Within LDA, Al2CuRu (No. 225) is found to have an elastic modulus C44 of 113.8 GPa and a Poisson's ratio (Voigt–Reuss–Hill average) of 0.359.
Within PET-OMat-S+D3(BJ) (machine-learned potential), AsBrS (No. 186) is found to have an elastic modulus C44 of 9.75 GPa and a Poisson's ratio (Voigt–Reuss–Hill average) of 0.272.